{"compound": "fergusonite LuNbO4", "space_group": "C2/c", "system": "Pt substituting for Lu, 1 in 4", "method": "LDA", "net μ_spin per cell [μB]": 1, "largest on-site spin moment [μB]": 0.548}